First-principles data

1. cubic PtRhMnSc (F-43m, #216): HSE06 magnetic moment per atom 1.24 Bohr magnetons per atom
2. cubic WFeCa2O6 (Fm-3m, #225): PBEsol+SOC magnetic moment per atom 0.40 Bohr magnetons per atom
3. La2FeZnO6 (R-3), at 20 GPa: AM05 magnetic moment per atom 0.20 Bohr magnetons per atom
4. tetragonal Mn2NiCo (P4/mmm, #123): LDA magnetic moment per atom 2.15 Bohr magnetons per atom